- ZnKAsO4 (I-4, tetragonal): HSE06 calculated energy band gap 5.22 eV
- HfCd (P4/nmm): optB86b-vdW calculated energy band gap 0.00 eV
- GdTe2 (P4/nmm, tetragonal): HSE06 calculated energy band gap 0.00 eV
- CuNaO (I4/mmm, tetragonal): DD-r2SCANH with spin-orbit coupling calculated energy band gap 3.33 eV
- CdPb3Se4 (R-3m, rhombohedral): HSE06 calculated energy band gap 0.89 eV
- Au2I3Cl (P-1, triclinic): HSE06 calculated energy band gap 0.76 eV
- CuGd3O6 (P-1, triclinic): r2SCAN+U+rVV10 calculated energy band gap 0.90 eV
- Zr3Te2 (I4/mmm): r²SCAN calculated energy band gap 0.00 eV
- α-WSnO4: HSE06 calculated energy band gap 2.11 eV; vs expt.: band gap 1.7 eV (α, approximate)
- Y2Si2O7 (Fd-3m, cubic): GW (G0W0@r2SCAN) calculated energy band gap 7.66 eV
- CdAlSbTe (R3m): r²SCAN calculated energy band gap 1.45 eV
- TiZr4N5 (I4/m, tetragonal): r²SCAN calculated energy band gap 0.00 eV
- Al17O21N3 (P1): HSE06 calculated energy band gap 5.87 eV
- Zn2GeSiN4 (P2_1, monoclinic): DD-RSH-CAM with spin-orbit coupling calculated energy band gap 4.76 eV
- SnHgCu2Te2S2 (C2, monoclinic): HSE06 calculated energy band gap 0.55 eV
- Fe3CaSi4O12 (C2, monoclinic): r2SCAN+U calculated energy band gap 2.57 eV
- CdAg2SiTe3Se (Cm, monoclinic): GW (G0W0@r2SCAN) calculated energy band gap 1.25 eV
- Ga4HgP4Se (R3m, rhombohedral): HSE06 calculated energy band gap 1.64 eV
- Ba3(BO3)2 (R-3c): r²SCAN calculated energy band gap 4.93 eV
- AlCo2Ge (Fm-3m, cubic): r²SCAN calculated energy band gap 0.00 eV
- VY2O5 (Pnma, orthorhombic): HSE06 calculated energy band gap 3.37 eV
- Ti6N5 (C2/m, monoclinic): r²SCAN calculated energy band gap 0.00 eV
- Cr3KS5 (C2/m, monoclinic): HSE06 calculated energy band gap 2.09 eV
- antifluorite Mg2Si, start: r²SCAN: GW (G0W0@r2SCAN) calculated energy band gap 0.82 eV; vs expt.: band gap 0.77 eV (cubic)